Compound	Space group	Case	Method	Remark	Result
otavite (CdCO3)	-	-	HSE06@PBE	-	calculated band gap 4.67 eV
monoclinic TiHfLaKO6	Pm	1/1 superlattice	optB88-vdW	-	volume 13.1 Å³ per atom
CdCl2	-	isolated sheet, 180°-twisted bilayer, Cl-on-Cd stacking	DFT (LDA)	-	electron affinity 4.33 eV
SnTe2	-	isolated sheet, bilayer, parallel stacking, Te over Te	r2SCAN+D3(BJ)	-	work function 5.15 eV
GaScS3	-	isolated sheet, double layer, interlayer rotation 180°, S over a subsurface S site	PBE+D3(BJ)	doubtful: the k-mesh, or the interpolation on it, may be too coarse	work function 3.57 eV
triclinic ZrHfCl8	P-1	2/2 superlattice	r2SCAN+D3(BJ)	-	density 3.396 g/cm³; mean distance to the nearest neighbour 2.380 Å; lattice constant a 6.300 Å; lattice constant b 7.335 Å; lattice constant c 11.93 Å; mean distance from Zr to its 6 nearest neighbours 2.498 Å
hexagonal MoWSe2S2	P-6m2	2/2 superlattice	GFN1-xTB (tight binding)	-	volume 18.2 Å³ per atom
IrPtCo2Si4	Pm	1 + 1 superlattice	DFT-r2SCAN	-	density of states within about 0.4 eV of the Fermi level 0.286 states/eV per atom
Sb2Se2Te	-	isolated sheet, parallel-stacked bilayer, Se on top of Te	DFT-HSE06	doubtful	ionization potential 4.61 eV
GaInSe2	-	isolated sheet, parallel-stacked bilayer, Se on top of Ga	PBEsol+D3(BJ)	doubtful	electron affinity 4.29 eV
monoclinic Pd2Co2GeSi3	Pm	-	DFT-PBEsol	-	mean distance from Pd to its 10 nearest neighbours 2.640 Å
orthorhombic GaInAlP2As	Pmm2	2/2 superlattice	PET-MAD-S 1.6 (machine-learned potential)	-	volume 22.9 Å³ per atom
tetragonal GaNb6Sb	P-4m2	2/2 superlattice	PET-OMAD-S (machine-learned potential)	-	bulk modulus 157 GPa
PtS2	-	isolated sheet, parallel-stacked bilayer, S on top of Pt	DFT-PBE	-	ionization potential 5.87 eV
MoVS2Se2	P3m1	-	PBE+D3(BJ)	-	density of states within about 0.4 eV of the Fermi level 0.294 states/eV per atom; spin polarisation near the Fermi level -20.32 %; largest spin moment on one atom 0.714 μB
Cd2Zn2TeSe2S	R3m	2 + 2 superlattice	DFT (LDA)	-	volume 25.2 Å³ per atom
trigonal Ti4LiNaO6	P-3m1	1/1 superlattice	SevenNet-l3i5 (machine-learned potential)	-	elastic constant C44 50.18 GPa; Poisson's ratio (Hill average) 0.350; longitudinal speed of sound in a polycrystal 6.417 km/s; transverse speed of sound in a polycrystal 3.080 km/s; elastic Debye temperature 479.9 K
WS2	-	sheet, two layers, turned 180°, S over S	RPBE	-	calculated band gap 1.75 eV
Sr2ScReO6	Fm-3m	-	WC	doubtful	spin polarisation near the Fermi level 15.21 %; largest spin moment on one atom 0.337 μB
Bi2SeTe2	-	isolated sheet	HSEsol	doubtful	electron affinity 4.86 eV
trigonal Au6Rb2P2IBr	P3m1	1/1 superlattice	DFT-PBE	-	hole mass (harmonic mean over directions) 0.351 m_e
tetragonal Al4SbAsBi2	P-4m2	3/3 superlattice	MACE-MPA-0 (machine-learned potential)	-	volume 29.7 Å³ per atom
GaInS2	-	isolated sheet, bilayer, parallel stacking, S above subsurface S	HSE06+D3(BJ)	-	calculated smallest direct gap 2.274 eV
orthorhombic Ni6MoCr	Pmm2	1/1 superlattice	DFT-PBEsol	doubtful: it includes the strain energy of another functional's geometry	formation energy -0.04 eV per atom